Task: estimate the PBE result for BaAl<sub>2</sub>SnO<sub>6</sub> (R32) (under an applied pressure of 5 GPa).
Answer: theoretical E<sub>g</sub>^dir 0.381 eV